Computed values

formula  space group  case  method  mean outward shift of the defect site's first shell of neighbours [Å]  largest shift of a host atom [Å]
HgZn4S2Te3  Cm, #8  neutral S monovacancy (VS) (next to 4 Zn), 30-atom cell  HSE  0.007  0.676